Computed values

transition-state theory on HSE06-D3(BJ)//r2SCAN+rVV10 run on amorphous SiO2 with a methylated surface, used as a model of SiOCH, having 2.8 Si-CH3 and 1.4 OH per square nanometer, reaction O-H* + Co(iPr-amd)2 → O-Co(iPr-amd)* + HiPr-amd (Co(iPr-amd)2 = bis(N,N'-diisopropylacetamidinato)cobalt), at a gas pressure of 10 Pa, in a 1.45 nm² simulation cell (remark: not checked against measurements; one patch of a glass that a learned potential made; the slab may have a lower form) finished: Arrhenius activation energy for product desorption into the gas phase at 250 °C = 1.14 eV, log10(k_des/s⁻¹) of the gaseous product at 250 °C = 8.5
transition-state theory on ωB97M-V//r2SCAN+rVV10 run on amorphous HfO2 surface bearing 6.7 OH groups per nm², reaction C2H5S* + H2O → EtSH + OH* at a full inhibitor layer of ethanethiol (bound by EtSH + OH* → C2H5S* + H2O; 3.3 per nm²), at a gas pressure of 10 Pa, in a 1.19 nm² simulation cell (remark: r2SCAN+rVV10 missed its lab check on layers' densities and losses; one patch of a glass that a learned potential made; the reference surface relaxed to a lower form) finished: Arrhenius activation energy for product desorption into the gas phase at 250 °C = 0.63 eV, log10(k_des/s⁻¹) of the gaseous product at 250 °C = 11.1